Within r2SCAN+rVV10, a surface O atom (bonded to 3 Cu, and to Hf of the adsorbate; 0.3 Å above the adsorbate-free surface's top heavy atom; one of 2 alike) beside the adsorbed product of the step HfCl4 → HfCl3* + Cl* on bare Cu₂O (111) substrate (surface concentration Γ = 0.81 nm⁻²) (remark: another termination may be more stable; the surface is metastable, as it has a lower form; the product may have lower forms) is found to have a minimum O–Cu bond length of 1.93 Å, a length of the longest oxygen–copper bond of 2.13 Å and an O–Hf(ads) bond length of 1.92 Å.